First-principles data

[r2SCAN+rVV10] gaseous osmium tetroxide (OsO4), O atom (bonded to Os; one of 4 alike), one molecule in free space: bond length O-Os = 1.70 Å